DFT results

Task: estimate the G₀W₀@r²SCAN (with r²SCAN's spin-orbit coupling added) result for BaPbO₂ (#15).
Answer: computed lowest direct G₀W₀ quasiparticle gap including SOC 2.97 eV and computed minimum direct gap minus fundamental gap from G0W0 with spin-orbit coupling 0.00 eV